DFT results

With HSE, we obtain for Sc2Y2GaN5 (space group R-3m) (remark: doubtful: it includes the strain energy of another functional's geometry) a ΔH_f of -1.49 eV atom⁻¹.
With optPBE-vdW, we obtain for Ni₆ZnIn (space group P-6m2, no. 187) (spins ferromagnetic) (remark: doubtful: it includes the strain energy of another functional's geometry) a ΔH_f of -0.05 eV atom⁻¹.
With GGA-PBEsol, we obtain for FeCo₃Ni₂ (space group Cmmm, no. 65) a ΔH_f of 0.00 eV atom⁻¹.
Calculations on ordered CdS₀.₇₅Te₀.₂₅ (space group Cmmm, no. 65) with PET-MAD-S 1.6 (machine-learned potential) yield a ΔH_f of -0.61 eV atom⁻¹.
With r²SCAN, we obtain for VCrGaC (space group P3m1, no. 156) (P3m1 order with 33% unlike pairs) a ΔH_f of -0.31 eV atom⁻¹.
Calculations on Zr₃S₂Se₂Te₂ (space group P3m1, no. 156) with rev-vdW-DF2 yield a ΔH_f of -1.14 eV atom⁻¹.
With MACE-MPA-0 (machine-learned potential), we obtain for Ni3AuSn3 (space group Cm) a ΔH_f of -0.15 eV atom⁻¹.
Calculations on TaN (tantalum nitride) (space group P6₃mc, no. 186) with r²SCAN yield a ΔH_f of -0.93 eV atom⁻¹. In experiments on TaN (phase not stated), the formation enthalpy is -243.3 kJ/mol, or -1.261 eV/atom (298 K).
Calculations on SrAg2GeSi (space group I4mm) with GGA-PBEsol yield a ΔH_f of -0.37 eV atom⁻¹.
Calculations on Fe3Co6Ni2Pd4 (space group Cm) (Cm order with 67% unlike pairs) with PET-OMat-S (machine-learned potential) yield a ΔH_f of 0.07 eV atom⁻¹.
Calculations on Pd₂NiGe₄ (space group R-3m, no. 166) with r2SCAN+rVV10 yield a ΔH_f of -0.21 eV atom⁻¹.
Calculations on Ir2PbGa2 (space group P63/mmc) with HSE yield a ΔH_f of -0.20 eV atom⁻¹.